Calculated properties

## CoSn4 [I41/acd], (001) surface, 17.3 Å film
r2SCAN+rVV10 results
surface energy σ: 0.78 J/m²

## CaGeTe2 [R-3m], As substituting for Te, 1 in 14
MACE-MPA-0 (machine-learned potential) results
substitution energy: 0.64 eV

## Mg1 O6 Ti3, (112̄0)-oriented film, about 8 Å thick (on the ordered crystal's own axes), with N for the outermost O
GGA-PBEsol results
electron affinity: 4.99 eV

## ordered ZrTe₀.₅Se₀.₅ [Pmc2₁]
vdW-DF-cx results
calculated electronic band gap: 0.00 eV

## pyrite-type GeN2 [Pa-3], (110) surface, 6.6 Å film
TPSS results
remark: doubtful: it includes the strain energy of another functional's geometry
surface energy σ: 2.31 J/m²

## Cu4 Fe1 S4 [I4̄2m]
r²SCAN results
a-axis lattice constant: 5.331 angstrom
cell parameter along the c axis: 10.54 angstrom

## In5Ga2N7 [I-4m2]
HSE06 results
calculated largest E_g near the Fermi energy: 0.922 eV
calculated highest occupied to lowest unoccupied eigenvalue gap: 0.922 eV

## D022 vanadium trialuminide [I4/mmm], palladium-on-aluminum substitution (Pd_Al) (site 1 of 2), 1 in 27
BLYP results
average DOS within approximately ±0.4 eV of the Fermi level: 0.469 states/eV per atom

## Pd5Sn [Cmme]
GGA-PBEsol results
formation energy from the elements: -0.37 eV per atom

## Bi2 Po2 S1 [R3̄m], two-dimensional (2D) nanosheet, 2 layers
HSE06+D3 results
average electron effective mass: 0.06 m_0

## Cd3Zn3Se5Te [Cm]
r²SCAN results
orientationally averaged effective hole mass (harmonic average): 0.256 m_0

## Co3 Ta1 (0001) [P6₃/mmc], 8.2 Å film
HSE06 results
calculated electronic band gap: 0.00 eV

## Gd1 Ge2 Pt2 (1 0 0) [P4/nmm], 4.3 Å film
r²SCAN results
remark: doubtful
average DOS within approximately ±0.2 eV of the Fermi level: 0.385 states/eV per atom

## C1 Ge1 Si1 [I4̄m2], phosphorus-on-silicon substitution (P_Si), 1 in 10
LDA results
average DOS within approximately ±0.4 eV of the Fermi level: 0.130 states/eV per atom

## Mg1 Pd4 Sn2 Sr1 (112̄0) [R3̄m], 4.5 Å film
r²SCAN results
remark: doubtful
average DOS within approximately ±0.2 eV of the Fermi level: 0.457 states/eV per atom

## arsenious oxide, neutral oxygen-site vacancy (V_O) (site 2 of 3) in a sheet, 20-atom cell
r2SCAN+rVV10 results
electron affinity: 2.46 eV